Computed values

compound  symmetry  case  theory  work function [eV]
Y2Ir6B (yttrium iridium boride)  Fm-3m, cubic  (110)-oriented surface  r2SCAN  4.21